DFT results

| Crystal | Case | Method | Remark | Equilibrium defect charge at E_F − E_V = 0, referenced to the 4H-SiC valence band [e] | q at E_F = E_CBM (4H-SiC) [e] |
|---|---|---|---|---|---|
| C on Si's site near the interface of SiO2 on the polar faces of 4H-SiC (model 3) | 0.8 Å into the 4H-SiC from interface 1, the Si face, (0001), of 4H-SiC against SiO2, at a site bonded to 3 C + 1 O | TASK | one site in one model; shallow levels aren't counted | 0.00 | -2 |